First-principles data

In₂GaPS₂ (P3m1) by r2SCAN+rVV10 → density 4.50 g cm⁻³, decomposition energy (negative if stable) 46 meV per atom, atomisation energy per atom 3.60 eV atom⁻¹
Mg₃Ag₂Sn₃ (Imm2) by DFT (r2SCAN) → density 5.63 g cm⁻³, decomposition energy (negative if stable) 97 meV per atom, atomisation energy per atom 2.65 eV atom⁻¹, N(EF) 0.41 per eV per atom
LiCoO₂ (lithium cobalt oxide) (R3̄m) by r2SCAN+U → density 4.19 g cm⁻³, decomposition energy (negative if stable) 257 meV per atom [measured: LiCoO2 (α-NaFeO2 type, R-3m): density 5.1 g/cm³ (theoretical (X-ray) density)]
NaPbLaCl6 (P-6) by r2SCAN+rVV10 → density 4.42 g cm⁻³, atomisation energy per atom 4.05 eV atom⁻¹